Calculated properties

formula & symmetry & method & result \\
\hline
FeBa₂O₂F₂ & I4/mmm & r²SCAN-L & net spin moment 0.53 μB/atom \\
MgCuGa & I4mm & r2SCAN & crystal density 5.586 g/cc; average nearest-neighbor distance 2.618 Å; lattice parameter a 3.144 Å; lattice parameter c 9.478 Å; mean distance d_avg of the 14 nearest atoms from the Cu site 2.889 Å \\